According to LDA, a sheet of Re2S3Se has a density of electronic states g(E) within roughly 0.2 eV on either side of the Fermi level of 0.294 states/eV per atom. According to BLYP, C15b MgCu4Sn (-0.75% uniaxial strain along [110]) (remark: doubtful) has a density of electronic states g(E) within roughly 0.2 eV on either side of the Fermi level of 0.142 states/eV per atom. According to GGA-PBE, AuBiSe2 (#156) (at 4 GPa) has a density of electronic states g(E) within roughly 0.2 eV on either side of the Fermi level of 0.193 states/eV per atom. At the GGA-PBE level, Ni3In3Sb2 (#25) shows a density of electronic states g(E) within roughly 0.2 eV on either side of the Fermi level of 0.629 states/eV per atom. According to GGA-PBE, Re3B (#63) (-2.25% biaxial strain in the (001) plane) has a density of electronic states g(E) within roughly 0.2 eV on either side of the Fermi level of 0.551 states/eV per atom. At the r²SCAN level, TiHfCN (P4/mmm) (+1% biaxial strain in the (001) plane) shows a density of electronic states g(E) within roughly 0.2 eV on either side of the Fermi level of 0.281 states/eV per atom and an average Fermi velocity of 6.983 10⁵ m/s. At the LAK level, Pb2SnGe (#115) (-3% uniaxial strain along [110], other dimensions held) shows a density of electronic states g(E) within roughly 0.2 eV on either side of the Fermi level of 0.188 states/eV per atom, an average Fermi velocity of 6.404 10⁵ m/s, an E(ε) − E(0) of 4.713 meV/atom and a uniaxial normal stress (compression negative) of -1.372 GPa. According to r²SCAN, SiWSe5 (I4mm) has a density of electronic states g(E) within roughly 0.2 eV on either side of the Fermi level of 0.388 states/eV per atom. At the optB88-vdW level, Ta5NbC3 (#8) (-3% biaxial strain in the (100) plane) shows a density of electronic states g(E) within roughly 0.2 eV on either side of the Fermi level of 0.268 states/eV per atom. According to SCAN, ZrZnP (P-62m) has a density of electronic states g(E) within roughly 0.2 eV on either side of the Fermi level of 0.534 states/eV per atom. According to r²SCAN, BiNbSe4 (#187) has a density of electronic states g(E) within roughly 0.2 eV on either side of the Fermi level of 0.811 states/eV per atom. At the revTPSS level, NbW2C2N (#156) shows a density of electronic states g(E) within roughly 0.2 eV on either side of the Fermi level of 0.202 states/eV per atom. At the LDA level, Cd2YCP (#99) (on the lattice of Mg2YCP) shows a density of electronic states g(E) within roughly 0.2 eV on either side of the Fermi level of 0.190 states/eV per atom. At the GGA-PBE level, ZrMoN2 (P-6m2) (+1.5% biaxial strain in the (0001) plane, other dimensions held) shows a density of electronic states g(E) within roughly 0.2 eV on either side of the Fermi level of 0.254 states/eV per atom and an average Fermi velocity of 2.300 10⁵ m/s. According to LDA, CoNiAl2 (#123) (+1.2% biaxial strain in the (100) plane) has a density of electronic states g(E) within roughly 0.2 eV on either side of the Fermi level of 0.546 states/eV per atom, an average Fermi velocity of 3.965 10⁵ m/s, an E(ε) − E(0) of 2.131 meV/atom and a direction-averaged in-plane stress σ_ip (positive for tension) of 2.837 GPa. According to rev-vdW-DF2, GeSi3C4 (#25) (-3% biaxial strain in the (001) plane) has a density of electronic states g(E) within roughly 0.2 eV on either side of the Fermi level of 0.196 states/eV per atom, an E(ε) − E(0) of 25.34 meV/atom and a direction-averaged in-plane stress σ_ip (positive for tension) of -12.52 GPa.